* Ba₆Au₃N₂ [I4/mmm]: r2SCAN meta-GGA mean interband ε2 from 800 to 2500 nm 13
* Sc₄WRu₅ [P4/mmm]: r2SCAN meta-GGA mean interband ε2 from 800 to 2500 nm 29
* U₄C₂N [R-3m]: r2SCAN meta-GGA mean interband ε2 from 800 to 2500 nm 27
* Hf₃Ir₇Si₄ [C2/m]: r2SCAN meta-GGA mean interband ε2 from 800 to 2500 nm 26
* Hf2SnC [R-3m]: r2SCAN meta-GGA mean interband ε2 from 800 to 2500 nm 25
* La5IrS4 [I4/mmm]: r²SCAN+rVV10 mean interband ε2 from 800 to 2500 nm 19
* Pd₃Pt₅ [P4/mmm]: r2SCAN meta-GGA mean interband ε2 from 800 to 2500 nm 53
* CoIr₂ [I4/mmm]: r2SCAN meta-GGA mean interband ε2 from 800 to 2500 nm 94
* Y2AgSi3 [Imm2]: r2SCAN meta-GGA mean interband ε2 from 800 to 2500 nm 24
* HfNbSb [Pnma]: r2SCAN meta-GGA mean interband ε2 from 800 to 2500 nm 34
* Er2Al3Ge4 [Cmce]: r2SCAN meta-GGA mean interband ε2 from 800 to 2500 nm 42
* Sc2MoAl3 [R-3m]: r2SCAN meta-GGA mean interband ε2 from 800 to 2500 nm 27
* La₂Zn₃Al₅ [Ibam]: r2SCAN meta-GGA mean interband ε2 from 800 to 2500 nm 39
* BaMgAgSb₂ [I-4m2]: r²SCAN+rVV10 mean interband ε2 from 800 to 2500 nm 9.2
* MnPd₅P [P4/mmm]: r2SCAN meta-GGA mean interband ε2 from 800 to 2500 nm 26
* HfNiAl [P-62m]: r2SCAN meta-GGA mean interband ε2 from 800 to 2500 nm 28
* MgTi₄Ir₅ [P4/mmm]: r2SCAN meta-GGA mean interband ε2 from 800 to 2500 nm 29
* Sc3RhInAl2Ge2 [Amm2]: r2SCAN meta-GGA mean interband ε2 from 800 to 2500 nm 17
* BaZn₂AlSi [Imm2]: r2SCAN meta-GGA mean interband ε2 from 800 to 2500 nm 22
* Zr₁₂CuAl₃ [P4/mmm]: r2SCAN meta-GGA mean interband ε2 from 800 to 2500 nm 52
* Ta₂PtSe₆ [C2/m]: r²SCAN+rVV10 mean interband ε2 from 800 to 2500 nm 4.8
* Zr₃AlO [Cmcm]: r2SCAN meta-GGA mean interband ε2 from 800 to 2500 nm 29
* ordered Hf₂.₅Ti₂.₅Si₃ [Amm2]: r2SCAN meta-GGA mean interband ε2 from 800 to 2500 nm 29
* Ir₃Sn₂Ge₂ [C2/m]: r2SCAN meta-GGA mean interband ε2 from 800 to 2500 nm 33
* HfIrPt [Cmcm]: r2SCAN meta-GGA mean interband ε2 from 800 to 2500 nm 28
* Pt2HfGe [Cmcm]: r2SCAN meta-GGA mean interband ε2 from 800 to 2500 nm 14
* Zr₄TaIn₃ [I4/mmm]: r2SCAN meta-GGA mean interband ε2 from 800 to 2500 nm 37
* FrAuTl2 [Cmcm]: r2SCAN meta-GGA mean interband ε2 from 800 to 2500 nm 15
* Sc₃ZrAl₈ [P3m1]: r2SCAN meta-GGA mean interband ε2 from 800 to 2500 nm 38
* YMg₃Cu₂ [P6₃/mmc]: r2SCAN meta-GGA mean interband ε2 from 800 to 2500 nm 44
* BaRuGe [P4/nmm]: r²SCAN+rVV10 mean interband ε2 from 800 to 2500 nm 25
* RhGe₂Te₂Se₂ [C2/m]: r²SCAN+rVV10 mean interband ε2 from 800 to 2500 nm 12